First-principles data

r2SCAN with HSE06 band edges predicts that Cu on Hf's site in HfO2 (Pca21) (remark: less sure for a partly filled d or f shell; the carriers may be the host's own; a charge may not be stable; the host's gap may be too narrow; this method missed its lab check) has an ε(+4/+3) − Ev of 0.47 eV, an Ec − ε(+4/+3) of 5.61 eV, an ε(+3/+1) − Ev of 0.66 eV and an Ec − ε(+3/+1) of 5.42 eV. r²SCAN gives O-site N in amorphous In-Ga mixed oxide ([In]:[Ga] = 1:1) (at an O site originally bonded to Ga at 1.84 Å, Ga at 1.86 Å, In at 2.08 Å) (remark: a learned potential made the glass; not checked against measurements, and a related check on crystals missed; one site in one model) an ε(+1/-1) − Ev of 1.33 eV.